{"compound": "C_B(0,0)–C_N(1,1)–O_N(2,0)–Be_B(2,1) defect complex in hBN", "method": "r2SCAN Berry phase and orbital centroids", "difference dipole moment [D]": 16.6}